Calculated properties

formula, symmetry, system, functional, remark, ΔHf [eV per atom], measured
trigonal NaLaNiCuAs2, No. 156, 1/1 superlattice, OFR2, -, -0.7, -
trigonal SrMgPd2Si2, No. 164, -, DFT-PBEsol, -, -0.7, -
tetragonal ordered SrPt2Sn0.5Ge0.5Si, No. 115, 1/1 superlattice, WC, doubtful: it includes the strain energy of another functional's geometry, -0.9, -
1T-TaS2, P-3m1, -, rVV10, -, -1.1, TaS2 (phase not stated): formation enthalpy -84.6 kcal/mol (298 K)
inverse perovskite Sr3SnO, -, -, DFT-r2SCAN, -, -1.7, -
tetragonal AuAlZn, No. 129, 1/1 superlattice, rSCAN, -, -0.3, -
YTaS4, P2/m, -, BEEF-vdW, -, -1.4, -
tetragonal ZrNbAl, No. 129, -, DFT-r2SCAN, -, -0.3, -
rhombohedral hafnium indium carbide (Hf2InC), No. 166, -, DFT-r2SCAN, -, -0.8, -
hexagonal Mn2Al4GaGe, No. 187, 1/1 superlattice, RPA@PBEsol, doubtful: it includes the strain energy of another functional's geometry, -0.1, -
tetragonal ordered Ba0.5Ca0.5Au3Ga, No. 99, 1/1 superlattice, DFT-HSE06, doubtful: it includes the strain energy of another functional's geometry, -0.5, -
AgGaS2, P-4m2, -, DFT-r2SCAN, -, -0.6, "AgGaS2 (I-42d): formation enthalpy -302.8 kJ/mol, or -0.7846 eV/atom (298 K, EMF)"